Simulation summary

We ran r2SCAN on an O atom (bonded to 1 Ga and 2 Zn; 2.65 Å from the defect) at interstitial H (charge -1; as H on metal; nearest metals Zn at 1.6 Å, Ga at 1.7 Å, Ga at 3.0 Å, Ga at 3.1 Å and Ga at 3.6 Å) in amorphous gallium-zinc oxide (5:1 Ga:Zn) (remark: not checked against measurements; a learned potential made the glass; usually not the lowest form at this charge; without the cell's charged background, about 0.2 eV higher per unit of positive charge; with the core hole its sign may differ) and found that its initial-state O 1s binding-energy shift (relative to its element's mean in the defect-free film) is -0.77 eV and its initial-state O 1s binding-energy shift (relative to the same atom without the defect) is -0.19 eV.

We ran r2SCAN on an O atom (bonded to 4 In; 2.83 Å from the defect) at an O vacancy holding two H (charge +2; as one H on metal and a hydroxyl; the missing O was bonded to 4 In; nearest metals In at 2.1 Å, In at 2.1 Å, In at 2.4 Å, In at 2.6 Å and In at 3.5 Å) in amorphous In2O3 (remark: not checked against measurements; a learned potential made the glass; without the cell's charged background, about 0.2 eV higher per unit of positive charge; with the core hole its sign may differ) and found that its initial-state O 1s binding-energy shift (relative to its element's mean in the defect-free film) is -0.10 eV and its initial-state O 1s binding-energy shift (relative to the same atom without the defect) is 0.12 eV.

When an O atom (bonded to 1 Ga and 2 Zn; 3.78 Å from the defect) at two interstitial H from a split H2 (charge 0; as one H on metal and a hydroxyl; the metals nearest to either H are Zn at 1.6 Å, Ga at 2.4 Å, Zn at 2.5 Å, Ga at 2.6 Å and Zn at 2.7 Å) in low-density non-crystalline InGaZnO4 (mass density 5.53 g/cm³) is calculated with r2SCAN (remark: not checked against measurements; a learned potential made the glass; with the core hole its sign may differ), the initial-state O 1s binding-energy shift (relative to its element's mean in the defect-free film) is 0.01 eV and the initial-state O 1s binding-energy shift (relative to the same atom without the defect) is 0.11 eV.

We ran r2SCAN on an O vacancy (charge +2) in amorphous In-Ga-Zn-O (In:Ga:Zn = 2:1:3) (remark: not checked against measurements; a learned potential made the glass; without the cell's charged background, about 0.2 eV higher per unit of positive charge; with the core hole its sign may differ; some sites include a lasting rearrangement of the glass) and found that its initial-state O 1s binding-energy shift (averaged over the O within 4 Å of the defect, relative to the same atoms without it, mean over 30 sites) is 0.18 eV, its initial-state O 1s binding-energy shift (averaged over the O within 4 Å of the defect, relative to the same atoms without it, lowest of 30 sites) is -0.25 eV and its initial-state O 1s binding-energy shift (averaged over the O within 4 Å of the defect, relative to the same atoms without it, highest of 30 sites) is 0.43 eV.

We ran r2SCAN on an O atom (bonded to 2 In and 2 Zn; 2.95 Å from the defect) at an O vacancy holding two H (charge +2; as one H on metal and a hydroxyl; the missing O was bonded to 4 In; nearest metals In at 1.9 Å, In at 2.4 Å, In at 2.5 Å, In at 2.9 Å and Zn at 3.5 Å) in amorphous indium-zinc oxide (2:1 In:Zn) (remark: not checked against measurements; a learned potential made the glass; without the cell's charged background, about 0.2 eV higher per unit of positive charge; with the core hole its sign may differ) and found that its initial-state O 1s binding-energy shift (relative to its element's mean in the defect-free film) is 0.27 eV and its initial-state O 1s binding-energy shift (relative to the same atom without the defect) is 0.12 eV.

We ran r2SCAN on an O atom (bonded to 4 In; 2.29 Å from the defect) at an O vacancy holding two H (charge +2; as one H on metal and a hydroxyl; the missing O was bonded to 3 In and 1 Ga; nearest metals In at 2.1 Å, Ga at 2.2 Å, In at 2.2 Å, In at 2.5 Å and In at 3.4 Å) in amorphous indium-gallium oxide (3:1 In:Ga) (remark: not checked against measurements; a learned potential made the glass; without the cell's charged background, about 0.2 eV higher per unit of positive charge; with the core hole its sign may differ) and found that its initial-state O 1s binding-energy shift (relative to its element's mean in the defect-free film) is 0.34 eV and its initial-state O 1s binding-energy shift (relative to the same atom without the defect) is 0.21 eV.

When an O atom (bonded to 2 Ga and 1 Zn; 3.74 Å from the defect) at interstitial H (charge -1; as H on metal; nearest metals Ga at 1.6 Å, In at 2.2 Å, Zn at 2.6 Å, Zn at 2.7 Å and Ga at 3.6 Å) in amorphous In-Ga-Zn oxide (In:Ga:Zn = 1:1:2) is calculated with r2SCAN (remark: not checked against measurements; a learned potential made the glass; usually not the lowest form at this charge; includes a lasting rearrangement of the glass; without the cell's charged background, about 0.2 eV higher per unit of positive charge; with the core hole its sign may differ), the initial-state O 1s binding-energy shift (relative to its element's mean in the defect-free film) is 0.08 eV and the initial-state O 1s binding-energy shift (relative to the same atom without the defect) is -0.13 eV.

We ran r2SCAN on an O atom (bonded to 3 In; 2.70 Å from the defect) at an O vacancy with one H 3.7 Å away (charge -1; as H on metal; the missing O was bonded to 1 In and 2 Ga; the metals nearest to the vacant site are In at 1.5 Å, In at 2.0 Å, In at 2.4 Å, In at 3.3 Å and Ga at 3.3 Å) in amorphous indium-gallium oxide (1:1 In:Ga) (remark: not checked against measurements; a learned potential made the glass; it may ionize in a larger cell; metals trap two of the electrons, and in HSE06 such forms are almost never as stable as charge +1; without the cell's charged background, about 0.2 eV higher per unit of positive charge; with the core hole its sign may differ) and found that its initial-state O 1s binding-energy shift (relative to its element's mean in the defect-free film) is 0.03 eV and its initial-state O 1s binding-energy shift (relative to the same atom without the defect) is 0.30 eV.

When an O atom (bonded to 3 Ga; 3.48 Å from the defect) at an O vacancy holding two H (charge 0; as two H on metals; the missing O was bonded to 2 Ga and 1 Zn; nearest metals Ga at 1.8 Å, Ga at 2.4 Å, Zn at 2.6 Å, Ga at 3.0 Å and Ga at 3.6 Å) in amorphous In-Ga-Zn-O (In:Ga:Zn = 1:4:1) is calculated with r2SCAN (remark: not checked against measurements; a learned potential made the glass; includes a lasting rearrangement of the glass; with the core hole its sign may differ), the initial-state O 1s binding-energy shift (relative to its element's mean in the defect-free film) is 0.10 eV and the initial-state O 1s binding-energy shift (relative to the same atom without the defect) is 0.34 eV.

When an O atom (bonded to 3 Ga; 2.95 Å from the defect) at an O vacancy holding one H (charge +1; as H on metal; the missing O was bonded to 2 In and 2 Ga; nearest metals Ga at 1.9 Å, In at 2.1 Å, In at 2.3 Å, Ga at 2.5 Å and Ga at 3.7 Å) in amorphous indium-gallium oxide (1:2 In:Ga) is calculated with r2SCAN (remark: not checked against measurements; a learned potential made the glass; the structure isn't a minimum in HSE06; without the cell's charged background, about 0.2 eV higher per unit of positive charge; with the core hole its sign may differ), the initial-state O 1s binding-energy shift (relative to its element's mean in the defect-free film) is -0.35 eV and the initial-state O 1s binding-energy shift (relative to the same atom without the defect) is -0.25 eV.

When an O atom (bonded to 2 In and 1 Zn; to 2 In and 2 Zn without the defect; 3.99 Å from the defect) at an O vacancy (charge +2; the missing O was bonded to 1 In and 3 Zn; nearest metals Zn at 1.9 Å, Zn at 2.3 Å, In at 2.3 Å, Zn at 2.6 Å and Zn at 2.9 Å) in amorphous indium-zinc oxide (1:2 In:Zn) is calculated with r2SCAN (remark: not checked against measurements; a learned potential made the glass; without the cell's charged background, about 0.2 eV higher per unit of positive charge; with the core hole its sign may differ), the initial-state O 1s binding-energy shift (relative to its element's mean in the defect-free film) is -0.40 eV and the initial-state O 1s binding-energy shift (relative to the same atom without the defect) is 0.05 eV.

We ran r2SCAN on an O atom (neighbours Zn at 1.92 Å (which has 4 O), Zn at 1.97 Å (4 O), Zn at 2.03 Å (3 O), Zn at 2.04 Å (4 O); 3.44 Å from the defect) at an O vacancy (charge 0; the missing O was bonded to 4 Zn; nearest metals Zn at 1.6 Å, Zn at 1.9 Å, Zn at 1.9 Å, Zn at 3.0 Å and In at 3.6 Å) in amorphous In-Ga-Zn-O (In:Ga:Zn = 1:1:4) (remark: not checked against measurements; a learned potential made the glass; with the core hole its sign may differ) and found that its initial-state O 1s binding-energy shift (relative to its element's mean in the defect-free film) is 0.29 eV and its initial-state O 1s binding-energy shift (relative to the same atom without the defect) is 0.34 eV.

When an O atom (bonded to 2 Ga and 2 Zn; 3.28 Å from the defect) at interstitial H (charge -1; as H on metal; nearest metals Zn at 1.7 Å, In at 1.8 Å, In at 2.6 Å, In at 3.3 Å and Ga at 3.7 Å) in amorphous In-Ga-Zn oxide (In:Ga:Zn = 3:2:1) is calculated with r2SCAN (remark: not checked against measurements; a learned potential made the glass; usually not the lowest form at this charge; without the cell's charged background, about 0.2 eV higher per unit of positive charge; with the core hole its sign may differ), the initial-state O 1s binding-energy shift (relative to its element's mean in the defect-free film) is 0.26 eV and the initial-state O 1s binding-energy shift (relative to the same atom without the defect) is 0.34 eV.

When an O atom (bonded to 2 In and 2 Zn; 3.05 Å from the defect) at an O vacancy holding two H (charge +2; as one H on metal and a hydroxyl; the missing O was bonded to 2 In, 1 Ga and 1 Zn; nearest metals In at 2.2 Å, Zn at 2.2 Å, In at 2.3 Å, Ga at 2.3 Å and In at 3.4 Å) in amorphous In-Ga-Zn-O (In:Ga:Zn = 5:1:3) is calculated with r2SCAN (remark: not checked against measurements; a learned potential made the glass; without the cell's charged background, about 0.2 eV higher per unit of positive charge; with the core hole its sign may differ), the initial-state O 1s binding-energy shift (relative to its element's mean in the defect-free film) is 0.06 eV and the initial-state O 1s binding-energy shift (relative to the same atom without the defect) is -0.01 eV.

We ran r2SCAN on an O atom (bonded to 1 In and 3 Zn; 2.91 Å from the defect) (the lower in shift of 2 such) at an O vacancy holding two H (charge 0; as two H on metals; the missing O was bonded to 4 Zn; nearest metals Zn at 1.7 Å, Zn at 2.0 Å, Zn at 2.5 Å, Zn at 3.1 Å and Zn at 3.4 Å) in amorphous In-Zn oxide (In:Zn = 1:3) (remark: not checked against measurements; a learned potential made the glass; includes a lasting rearrangement of the glass; with the core hole its sign may differ) and found that its initial-state O 1s binding-energy shift (relative to its element's mean in the defect-free film) is 0.03 eV and its initial-state O 1s binding-energy shift (relative to the same atom without the defect) is 0.03 eV.

We ran r2SCAN on an O atom (bonded to 2 Ga and 1 Zn; 3.06 Å from the defect) at interstitial H (charge -1; as H on metal; nearest metals Ga at 1.6 Å, Zn at 2.3 Å, Zn at 2.4 Å, Ga at 2.7 Å and Zn at 3.1 Å) in amorphous In-Ga-Zn-O (In:Ga:Zn = 1:3:2) (remark: not checked against measurements; a learned potential made the glass; usually not the lowest form at this charge; without the cell's charged background, about 0.2 eV higher per unit of positive charge; with the core hole its sign may differ) and found that its initial-state O 1s binding-energy shift (relative to its element's mean in the defect-free film) is 0.10 eV and its initial-state O 1s binding-energy shift (relative to the same atom without the defect) is -0.07 eV.